- CsCl-type CdLu: r²SCAN free-carrier plasma energy without interband screening 5.10 eV, energy of the lowest plasmon mode 12.85 eV, −Re(ε)/Im(ε) at a wavelength of 633 nm 0.12, total solar absorptance of an opaque surface 44 %, daylight transmittance of a 10 nm film 29 %, average interband ε₂ between 800 and 2500 nm 13
- VZrB4 (P6/mmm): r²SCAN free-carrier plasma energy without interband screening 5.81 eV, lowest of the three principal unscreened plasma energies 5.06 eV, energy of the lowest plasmon mode 22.45 eV, −Re(ε)/Im(ε) at a wavelength of 633 nm 0.21, total solar absorptance of an opaque surface 40 %, daylight transmittance of a 10 nm film 29 %
- Al5Ag7La (Imm2): r²SCAN free-carrier plasma energy without interband screening 3.78 eV, lowest of the three principal unscreened plasma energies 3.60 eV, energy of the lowest plasmon mode 10.70 eV, −Re(ε)/Im(ε) at a wavelength of 633 nm 0.48, total solar absorptance of an opaque surface 33 %, daylight transmittance of a 10 nm film 21 %
- Zn4Pt3Pd2 (P-3m1): r²SCAN free-carrier plasma energy without interband screening 5.50 eV, lowest of the three principal unscreened plasma energies 4.70 eV, energy of the lowest plasmon mode 18.85 eV, −Re(ε)/Im(ε) at a wavelength of 633 nm 0.63, total solar absorptance of an opaque surface 33 %, daylight transmittance of a 10 nm film 31 %
- SnZn2Au8 (C2/m): r²SCAN free-carrier plasma energy without interband screening 6.25 eV, lowest of the three principal unscreened plasma energies 5.99 eV, −Re(ε)/Im(ε) at a wavelength of 633 nm 1.1, total solar absorptance of an opaque surface 24 %, daylight transmittance of a 10 nm film 26 %, width of the hyperbolic region 0.00 eV
- GaRh3Y2Si4 (P-4m2): r²SCAN free-carrier plasma energy without interband screening 4.58 eV, lowest of the three principal unscreened plasma energies 2.76 eV, energy of the lowest plasmon mode 17.74 eV, −Re(ε)/Im(ε) at a wavelength of 633 nm 0.18, total solar absorptance of an opaque surface 42 %, daylight transmittance of a 10 nm film 36 %
- Ga2Cu7Ca3 (R-3m): r²SCAN free-carrier plasma energy without interband screening 3.80 eV, energy of the lowest plasmon mode 11.87 eV, −Re(ε)/Im(ε) at a wavelength of 633 nm 1.0, total solar absorptance of an opaque surface 27 %, daylight transmittance of a 10 nm film 35 %, width of the hyperbolic region 0.00 eV
- Y2MgSnC (P4/mmm): r²SCAN free-carrier plasma energy without interband screening 1.91 eV, lowest of the three principal unscreened plasma energies 1.81 eV, energy of the lowest plasmon mode 12.27 eV, total solar absorptance of an opaque surface 55 %, daylight transmittance of a 10 nm film 25 %, width of the hyperbolic region 0.00 eV
- Al2PdCr (P4/mmm): r²SCAN free-carrier plasma energy without interband screening 3.61 eV, energy of the lowest plasmon mode 17.94 eV, total solar absorptance of an opaque surface 51 %, daylight transmittance of a 10 nm film 28 %, width of the hyperbolic region 0.00 eV, average interband ε₂ between 800 and 2500 nm 21
- GaZn2Ru (P21/m): r²SCAN free-carrier plasma energy without interband screening 3.98 eV, lowest of the three principal unscreened plasma energies 2.71 eV, energy of the lowest plasmon mode 17.06 eV, total solar absorptance of an opaque surface 51 %, daylight transmittance of a 10 nm film 26 %, width of the hyperbolic region 0.00 eV
- YMn2C2 (Fddd): r²SCAN free-carrier plasma energy without interband screening 2.06 eV, lowest of the three principal unscreened plasma energies 1.92 eV, energy of the lowest plasmon mode 11.47 eV, total solar absorptance of an opaque surface 50 %, daylight transmittance of a 10 nm film 31 %, width of the hyperbolic region 0.00 eV
- FeHfSb (F-43m): r²SCAN free-carrier plasma energy without interband screening 3.11 eV, energy of the lowest plasmon mode 17.96 eV, total solar absorptance of an opaque surface 59 %, daylight transmittance of a 10 nm film 31 %, average interband ε₂ between 800 and 2500 nm 6.4
- Sr4Bi2N (Cmmm): r²SCAN+rVV10 free-carrier plasma energy without interband screening 2.27 eV, lowest of the three principal unscreened plasma energies 1.63 eV, energy of the lowest plasmon mode 9.78 eV, total solar absorptance of an opaque surface 69 %, daylight transmittance of a 10 nm film 62 %, width of the hyperbolic region 0.17 eV
- W5V2 (C2/m): r²SCAN free-carrier plasma energy without interband screening 6.64 eV, lowest of the three principal unscreened plasma energies 6.49 eV, −Re(ε)/Im(ε) at a wavelength of 633 nm 0.04, total solar absorptance of an opaque surface 37 %, daylight transmittance of a 10 nm film 19 %, width of the hyperbolic region 0.00 eV
- AlFe2B2 (P4/mbm): r²SCAN free-carrier plasma energy without interband screening 2.58 eV, lowest of the three principal unscreened plasma energies 2.30 eV, total solar absorptance of an opaque surface 51 %, daylight transmittance of a 10 nm film 27 %, average interband ε₂ between 800 and 2500 nm 20
- Pt2PdBa (R-3m): r²SCAN free-carrier plasma energy without interband screening 2.70 eV, lowest of the three principal unscreened plasma energies 1.44 eV, total solar absorptance of an opaque surface 44 %, daylight transmittance of a 10 nm film 21 %, width of the hyperbolic region 0.00 eV, average interband ε₂ between 800 and 2500 nm 31
- Bi2AuPu (P4/nmm): r²SCAN+rVV10 free-carrier plasma energy without interband screening 3.19 eV, lowest of the three principal unscreened plasma energies 1.52 eV, energy of the lowest plasmon mode 12.71 eV, total solar absorptance of an opaque surface 38 %, daylight transmittance of a 10 nm film 19 %, width of the hyperbolic region 0.00 eV
- BiAg4Sr (F-43m): r²SCAN free-carrier plasma energy without interband screening 3.80 eV, energy of the lowest plasmon mode 0.67 eV, interband threshold energy Eib 0.79 eV, width of the transparent window on the high-energy side of the plasmon 0.12 eV, −Re(ε)/Im(ε) at a wavelength of 633 nm 0.18, total solar absorptance of an opaque surface 42 %
- La3RhSe2 (I4/mmm): r²SCAN+rVV10 free-carrier plasma energy without interband screening 3.53 eV, lowest of the three principal unscreened plasma energies 2.62 eV, energy of the lowest plasmon mode 1.33 eV, width of the transparent window on the high-energy side of the plasmon 0.00 eV, total solar absorptance of an opaque surface 62 %, daylight transmittance of a 10 nm film 60 %
- IrLa2 (P42/mnm): r²SCAN free-carrier plasma energy without interband screening 2.82 eV, lowest of the three principal unscreened plasma energies 2.54 eV, energy of the lowest plasmon mode 10.72 eV, −Re(ε)/Im(ε) at a wavelength of 633 nm 0.58, total solar absorptance of an opaque surface 47 %, daylight transmittance of a 10 nm film 45 %
- GaIn3Mg (P-1): r²SCAN free-carrier plasma energy without interband screening 6.92 eV, lowest of the three principal unscreened plasma energies 5.93 eV, energy of the lowest plasmon mode 11.70 eV, −Re(ε)/Im(ε) at a wavelength of 633 nm 1.6, total solar absorptance of an opaque surface 14 %, daylight transmittance of a 10 nm film 12 %
- B2 W0.5Mo0.5: r²SCAN free-carrier plasma energy without interband screening 7.17 eV, energy of the lowest plasmon mode 12.44 eV, total solar absorptance of an opaque surface 36 %, daylight transmittance of a 10 nm film 18 %, average interband ε₂ between 800 and 2500 nm 37
- Sm-type Dy: r²SCAN free-carrier plasma energy without interband screening 3.01 eV, lowest of the three principal unscreened plasma energies 1.88 eV, energy of the lowest plasmon mode 12.13 eV, −Re(ε)/Im(ε) at a wavelength of 633 nm 0.12, total solar absorptance of an opaque surface 43 %, daylight transmittance of a 10 nm film 25 %
- CuHfGe (P63/mmc): r²SCAN free-carrier plasma energy without interband screening 4.28 eV, lowest of the three principal unscreened plasma energies 3.58 eV, energy of the lowest plasmon mode 17.29 eV, total solar absorptance of an opaque surface 47 %, daylight transmittance of a 10 nm film 24 %, width of the hyperbolic region 0.00 eV
- Cu2PdNi (P4/mmm): r²SCAN free-carrier plasma energy without interband screening 4.51 eV, lowest of the three principal unscreened plasma energies 4.45 eV, −Re(ε)/Im(ε) at a wavelength of 633 nm 0.64, total solar absorptance of an opaque surface 32 %, daylight transmittance of a 10 nm film 25 %, width of the hyperbolic region 0.00 eV
- ZnPtZr2 (P4/mmm): r²SCAN free-carrier plasma energy without interband screening 4.68 eV, lowest of the three principal unscreened plasma energies 4.40 eV, energy of the lowest plasmon mode 13.64 eV, −Re(ε)/Im(ε) at a wavelength of 633 nm 0.24, total solar absorptance of an opaque surface 41 %, daylight transmittance of a 10 nm film 26 %
- Sc4SrO6 (Cmcm): r²SCAN free-carrier plasma energy without interband screening 2.72 eV, lowest of the three principal unscreened plasma energies 1.05 eV, energy of the lowest plasmon mode 2.30 eV, width of the transparent window on the high-energy side of the plasmon 2.87 eV, −Re(ε)/Im(ε) at a wavelength of 633 nm 0.59, total solar absorptance of an opaque surface 53 %
- Al4PtIr3La2 (P-4m2): r²SCAN free-carrier plasma energy without interband screening 3.92 eV, lowest of the three principal unscreened plasma energies 3.44 eV, energy of the lowest plasmon mode 15.02 eV, total solar absorptance of an opaque surface 43 %, daylight transmittance of a 10 nm film 24 %, width of the hyperbolic region 0.00 eV
- Zn12CoMg (C2/m): r²SCAN free-carrier plasma energy without interband screening 5.68 eV, lowest of the three principal unscreened plasma energies 5.20 eV, energy of the lowest plasmon mode 12.76 eV, −Re(ε)/Im(ε) at a wavelength of 633 nm 0.12, total solar absorptance of an opaque surface 31 %, daylight transmittance of a 10 nm film 10 %
- NiHf3C (Cmcm): r²SCAN free-carrier plasma energy without interband screening 2.83 eV, lowest of the three principal unscreened plasma energies 1.88 eV, energy of the lowest plasmon mode 18.72 eV, −Re(ε)/Im(ε) at a wavelength of 633 nm 0.22, total solar absorptance of an opaque surface 44 %, daylight transmittance of a 10 nm film 28 %
- ZnCu3Ba4 (Pmm2): r²SCAN free-carrier plasma energy without interband screening 2.78 eV, lowest of the three principal unscreened plasma energies 2.41 eV, energy of the lowest plasmon mode 6.80 eV, −Re(ε)/Im(ε) at a wavelength of 633 nm 0.75, total solar absorptance of an opaque surface 40 %, daylight transmittance of a 10 nm film 46 %
- Ga2Zn4Ba (Cmmm): r²SCAN free-carrier plasma energy without interband screening 5.86 eV, lowest of the three principal unscreened plasma energies 5.52 eV, energy of the lowest plasmon mode 11.50 eV, −Re(ε)/Im(ε) at a wavelength of 633 nm 0.05, total solar absorptance of an opaque surface 34 %, daylight transmittance of a 10 nm film 15 %